{"formula": "Ba1 Mg4 Sb4 Sr1", "sg": "C2/m, No. 12", "xc": "LDA", "remark": "doubtful: it includes the strain energy of another functional's geometry", "BaMg2Sb2–SrMg2Sb2 mixing energy (P-3m1 endmembers as reference) [meV/atom]": 4.534}